Calculated properties

With r²SCAN, we obtain for Zn2SnO4 (P4122):F_O 6.25%, 3.1×10²¹ cm⁻³ (periodic array of neutral dopants, site beside 3 Zn and 1 Sn, at the undoped r2SCAN lattice, site symmetry 1) (remark: not checked against measurements; another form is close in energy, and other methods may prefer it) a relative c-axis expansion expected on cell optimization of 0.890 %, a strain normal to the c axis if the cell were allowed to relax of 0.656 %, a dopant-induced linear strain normalized to dopant density of 2.38 Å^3 and a computed bandgap variation arising from impurity-induced lattice strain alone of -0.096 eV.